Calculated properties

Task: estimate the r²SCAN result for cubic Ru (Fm-3m) ([211] tensile deformation with full transverse and shear relaxation).
Answer: Young's modulus E in the linear elastic regime 508 GPa